Calculated properties

r2SCAN+rVV10 run on hexagonal wurtzite Zn0.67Mg0.33O having Na on 8.33% of its cation sites and compensating vacancies on 4.17% of its O sites, stress-free, Zn28Mg16Na4O46 SQS supercell, one configuration (remark: not checked against measurements) finished: static dielectric constant in the c-plane, strain-clamped = 7.32, low-frequency dielectric constant for E ∥ c, clamped cell = 8.28
DFT (PBEsol) run on Ca-doped wurtzite ZnO with Ca on 25% of cation sites, (0001) film, in-plane biaxial strain +3%, a single quasi-random Zn36Ca12O48 configuration (remark: not checked against measurements) finished: static dielectric constant in the c-plane, strain-clamped = 9.90, low-frequency dielectric constant for E ∥ c, clamped cell = 12.44
DFT (LDA) run on Cd-doped wurtzite ZnO with Cd on 8.33% of cation sites, (0001) film, in-plane biaxial strain 0%, a single quasi-random Zn44Cd4O48 configuration (remark: not checked against measurements) finished: static dielectric constant in the c-plane, strain-clamped = 9.91, low-frequency dielectric constant for E ∥ c, clamped cell = 10.62